First-principles data

| Crystal | Case | Method | Remark | Result |
|---|---|---|---|---|
| O vacancy in the near-interface region of crystalline monoclinic ZrO$_2$(001) on amorphous SiO$_2$ | 1.5 Å into monoclinic ZrO$_2$ from interface 1, site bonded to 3 Zr | hybrid DFT (HSE06) | one site in one model; this method missed its lab check | Fermi contact coupling of 91Zr at the atom carrying the most spin, charge state -1 61.8 MHz |
| O vacancy near the interface of orthorhombic Hf$_{0.5}$Zr$_{0.5}$O$_2$(100) on amorphous SiO$_2$ | 0.3 Å into the orthorhombic Hf0.5Zr0.5O2 from interface 2, at a site bonded to 1 Hf + 1 Si + 1 Zr | hybrid DFT (HSE06) | one site in one model; the defect moves or rebonds away from this site; this method missed its lab check | Fermi contact coupling of 91Zr at the atom carrying the most spin, charge state +1 -36.8 MHz |